Cu substituting for Al at the coincidence interface of NiAl(110) with N-terminated wurtzite AlN(000-1), most stable site, one solute atom per 0.93 nm², matched at 8:11 surface cells, rotated by 12.4°, AlN strained by 3.7% and -2.7% by r²SCAN (remark: an idealized interface, with no sites tried inside the AlN) → d$_{min}$(Cu-Ni) at the Cu solute 2.37 Å, d$_{min}$(Cu-Al) at the Cu solute 2.40 Å, Bader charge of the copper solute -0.43 e, volume of the Voronoi polyhedron around the Cu solute 13.4 Å^3